{"compound": "LiCaAg", "space_group": "Pnma", "method": "r2SCAN, for the best-conducting or the mean polarisation", "energy of the lowest plasmon for the best-conducting or the mean polarisation [eV]": 4.77}
{"compound": "SrAu2Ge2", "space_group": "I4/mmm", "method": "r2SCAN, for the best-conducting or the mean polarisation", "remark": "above a zero of ε1 at 4.82 eV that is too damped to count", "energy of the lowest plasmon for the best-conducting or the mean polarisation [eV]": 13.95}
{"compound": "YGa", "space_group": "Cmcm", "method": "r2SCAN+rVV10, for the best-conducting or the mean polarisation", "energy of the lowest plasmon for the best-conducting or the mean polarisation [eV]": 13.48}
{"compound": "LuSe3", "space_group": "Cmcm", "method": "r2SCAN+rVV10, for the best-conducting or the mean polarisation", "energy of the lowest plasmon for the best-conducting or the mean polarisation [eV]": 1.93}
{"compound": "Na4AuHg", "space_group": "I422", "system": "wavelength: 633, thickness: 10", "method": "PBEsol, for the best-conducting or the mean polarisation", "energy of the lowest plasmon for the best-conducting or the mean polarisation [eV]": 7.05}
{"compound": "B2 CaCd", "space_group": "Pm-3m", "system": "wavelength: 250, thickness: 10", "method": "PBE, for the best-conducting or the mean polarisation", "energy of the lowest plasmon for the best-conducting or the mean polarisation [eV]": 8.16}
{"compound": "Zr3C2Bi2", "space_group": "R-3m", "method": "r2SCAN+rVV10, for the best-conducting or the mean polarisation", "energy of the lowest plasmon for the best-conducting or the mean polarisation [eV]": 16.60}
{"compound": "Ta2W5Ru", "space_group": "Fmmm", "system": "wavelength: 633, thickness: 10", "method": "PBE, for the best-conducting or the mean polarisation", "energy of the lowest plasmon for the best-conducting or the mean polarisation [eV]": 14.90}
{"compound": "BaSn", "space_group": "Pm-3m", "method": "r2SCAN, for the best-conducting or the mean polarisation", "energy of the lowest plasmon for the best-conducting or the mean polarisation [eV]": 9.76}
{"compound": "SrTl4", "space_group": "I4/m", "method": "r2SCAN, for the best-conducting or the mean polarisation", "energy of the lowest plasmon for the best-conducting or the mean polarisation [eV]": 10.03}
{"compound": "Pd2Cu2Cd3Sn", "space_group": "R-3m", "method": "r2SCAN+rVV10, for the best-conducting or the mean polarisation", "energy of the lowest plasmon for the best-conducting or the mean polarisation [eV]": 10.99}
{"compound": "LiMgPt2Sb2", "space_group": "P-4m2", "method": "r2SCAN, for the best-conducting or the mean polarisation", "energy of the lowest plasmon for the best-conducting or the mean polarisation [eV]": 15.26}
{"compound": "RaAu2", "space_group": "P6/mmm", "method": "r2SCAN, for the best-conducting or the mean polarisation", "energy of the lowest plasmon for the best-conducting or the mean polarisation [eV]": 7.07}
{"compound": "LiMg2Au", "space_group": "P6_3/mmc", "method": "r2SCAN, for the best-conducting or the mean polarisation", "energy of the lowest plasmon for the best-conducting or the mean polarisation [eV]": 8.66}
{"compound": "cubic perovskite strontium molybdenum trioxide", "method": "r2SCAN, for the best-conducting or the mean polarisation", "energy of the lowest plasmon for the best-conducting or the mean polarisation [eV]": 2.52}
{"compound": "Ca3Zn2", "space_group": "P4/mbm", "method": "r2SCAN, for the best-conducting or the mean polarisation", "energy of the lowest plasmon for the best-conducting or the mean polarisation [eV]": 10.42}